Simulation summary

## HfZr2Pd (P4/mmm)
DFT (r2SCAN) results
remark: without LO-TO splitting
maximum zone-center phonon frequency (no LO-TO splitting): 183 cm-1

## trigonal Nb2SnS3Se3 (P3m1, no. 156)
rVV10 results
B0: 42 GPa

## monoclinic La2B2O4SeS (Cm, no. 8)
SevenNet-0 (machine-learned potential) results
atomic volume: 22 Å^3/atom

## orthorhombic ZnPb3O4 (Pmm2, no. 25)
MS-PBEl results
calculated VBM–CBM gap: 1.9 eV